Computed values

Q: What does PBEsol on r2SCAN+rVV10 geometries give for an unsupported (101) nanosheet comprising 6 cationic layers of t-HfO$_2$ (P42/nmc) (indexed on a 3.6 × 3.6 × 5.2 Å cell, with 2 H2O taken up on each face, doped with 2 La for Hf and 1 O vacancy per 45 Å² cell, dopants in the outermost cation layer at the face with the lower vacuum level before doping) (remark: the same calculation in r2SCAN+rVV10 missed its lab check; includes the doped film's leaving its phase; includes a lasting rearrangement of the host; the doped film is only metastable with the dopants in the middle)?
A: The segregation energy E$_{seg}$ relative to the centre of the film (negative if favourable) is -0.464 eV per La.

Task: estimate the r2SCAN on r2SCAN+rVV10 geometries result for a free-standing (111) film of 6 cation layers cut from monoclinic (P21/c) ZrO2 (bare, doped with 1 La for Zr and 1 interstitial H per 49 Å² cell, dopants in the second cation layer) (remark: the same calculation in r2SCAN+rVV10 missed its lab check).
Answer: segregation energy E$_{seg}$ relative to the centre of the film (negative if favourable) -0.842 eV per La